First-principles data

compound; space group; system; functional; remark; result
an isolated pair of neutral Li and Ni atoms; -; lowest electronic state found, relative to the separate atoms; scalar-relativistic PBE0; not checked against measurements; "two-body interaction energy at 0.3 Å separation 713.3 eV; two-body interaction energy at 0.35 Å separation 480.3 eV; two-body interaction energy at 0.4 Å separation 336.4 eV; two-body interaction energy at 0.45 Å separation 243.6 eV; two-body interaction energy at 0.5 Å separation 180.7 eV; two-body interaction energy at 0.6 Å separation 102.8 eV"
CoSi2 (cobalt disilicide); No. 225; unsupported (111) film with a thickness of 1.74 nm, made, 17 atomic planes, both surfaces truncated at the Si plane 1.53 Å above the next Si plane; RPBE on rescaled r2SCAN geometries; -; density of states at the Fermi level 0.357 states/(eV atom)